Calculated properties

With transition-state theory on RPBE with r2SCAN+rVV10's prefactor, we obtain for a single N adatom on the Cu(110) surface (remark: the same calculation in r2SCAN+rVV10 missed its lab check on barriers) a site-to-site jump frequency per path along the second-easiest direction at 25 °C of 19 s⁻¹, a site-to-site jump frequency per path along the second-easiest direction at 100 °C of 4200 s⁻¹, a site-to-site jump frequency per path along the second-easiest direction at 250 °C of 2e+06 s⁻¹ and a site-to-site jump frequency per path along the second-easiest direction at 400 °C of 5.9e+07 s⁻¹.
Calculations on a single Ga adatom on uncoated GaN(101̄0) with transition-state theory on r2SCAN+rVV10 (remark: this method missed its lab check on barriers) yield a site-to-site jump frequency per path along the second-easiest direction at 25 °C of 9.8e-07 s⁻¹, a site-to-site jump frequency per path along the second-easiest direction at 100 °C of 0.0053 s⁻¹, a site-to-site jump frequency per path along the second-easiest direction at 250 °C of 95 s⁻¹ and a site-to-site jump frequency per path along the second-easiest direction at 400 °C of 22000 s⁻¹.